compound & space group & theory & calculated bandgap energy [eV] \\
\hline
Ga$_2$Fr$_2$Sb$_2$O & #12 & HSE06 & 0.8 \\